Al3Ni2Y3Zn in P-62m, #189 was studied in SevenNet-0 (machine-learned potential), where its volume equals 19 Å³ per atom.
Within r2SCAN meta-GGA, F6NiTl2 in P-3m1, #164 (on the lattice of PdTl2F6) is found to have a bulk modulus of 19 GPa.
Within GGA-PBEsol, C4GeSi3 in Cm, #8 (Cm order with 33% unlike pairs) is found to have an energy relative to the Cm order with 42% unlike pairs of -1.002 meV/atom.
AgNaVF6 in F-43m was studied in HSE06 hybrid DFT (remark: doubtful: the cells may be in different spin or electronic states, so their differences needn't come from the stated change), where its computed band gap equals 0.5 eV.
CrN6NbW4 in P-6m2, #187 (spins alternating (10-10) planes) was studied in HSE06 hybrid DFT, where its volume equals 10 Å³ per atom.
C4Te6 in P2_1/c, #14 was studied in HSE06+D3(BJ), where its computed smallest direct gap equals 0.939 eV.
Within DFT-LDA, C3GeSi10 in R3m, #160 is found to have a density of states within about 0.4 eV of the Fermi level of 0.145 states/eV per atom.
Within HSE06 hybrid DFT, NiO6Y2Zn in R-3, #148 (on the lattice of Y2PdZnO6) is found to have a mean electron mass of 1.46 electron masses.
Au4CoMg3 in I4/mmm, #139 was studied in BEEF-vdW, where its computed band gap equals 0.0 eV.
Within MACE-MPA-0 (machine-learned potential), Sc3Ga in Pm-3m is found to have a longitudinal speed of sound in a polycrystal of 5.705 km/s, a transverse speed of sound in a polycrystal of 3.471 km/s and an elastic Debye temperature of 411.9 K.
Nb2Pd7 in C2/m was studied in PET-OMat-S (machine-learned potential) (remark: without LO-TO splitting), where its top optical phonon equals 347 cm⁻¹.
AuCuLa2 in Pmc2_1, #26 was studied in BLYP, where its density of states within about 0.2 eV of the Fermi level equals 0.795 states/eV per atom.
Within SCAN, CsHP in P1, #1 is found to have a mean electron mass of 0.54 electron masses.
PtAg3 in P63/mmc (started as Cmcm) was studied in PET-OMAD-S (machine-learned potential), where its lowest optical phonon at the zone centre (negative if imaginary) equals -75.53 cm⁻¹.
Within rSCAN, trigonal BaSi2 in P-3m1, #164 (-0.8% uniaxial strain along [11-20]) is found to have a density of states within about 0.2 eV of the Fermi level of 0.285 states/eV per atom and a mean Fermi velocity of 5.824 10⁵ m/s.
Within r²SCAN+D3(BJ)-ATM, C10H8N2S2 in P2_1/c, #14 (at 3 GPa) is found to have a mean electron mass of 1.15 electron masses.
Br3I3K2S in Fmm2, #42 was studied in rMS-RPBEl, where its computed smallest direct gap equals 1.404 eV.
Within HSE06 hybrid DFT, Na2ScSbSe2S2 in P2/m is found to have a lattice constant a of 6.881 Å, a lattice constant b of 3.934 Å, a lattice constant c of 7.172 Å, a density of 3.930 g/cm³, a mean distance to the nearest neighbour of 2.738 Å and a β of the conventional cell of 108.9 °.
Cu2InGaO4 in P-6m2 was studied in r2SCAN meta-GGA, where its energy of formation equals -1.4 eV per atom.
Within GGA-PBEsol, LaFeIrAsP in C222 is found to have an energy of formation of -0.9 eV per atom.
A two-dimensional structure of BiS3Sb was studied in GGA-PBEsol, where its mean distance to the nearest neighbour equals 2.657 Å, its height between the outermost atoms equals 6.535 Å, its lattice constant a equals 3.921 Å, its lattice constant b equals 6.865 Å and its mean distance from the S site to its first shell of neighbours equals 2.805 Å.
Within GGA-PBEsol, Ir7Nb5 in Pmm2, #25 (+2.4% uniaxial strain along [010]) is found to have a density of states within about 0.4 eV of the Fermi level of 0.817 states/eV per atom, an energy relative to the unstrained cell of 10.44 meV/atom and a uniaxial stress, positive in tension of 9.081 GPa.
In8NiSc2 in P4/mmm, #123 was studied in HSE06 hybrid DFT, where its energy of formation equals -0.3 eV per atom.
Ni4PtSr in P-6m2, #187 was studied in GGA-PBEsol, where its density equals 9.623 g/cm³, its mean distance to the nearest neighbour equals 2.531 Å, its lattice constant a equals 5.102 Å, its lattice constant c equals 3.961 Å and its mean distance from the Ni site to its first shell of neighbours equals 2.495 Å.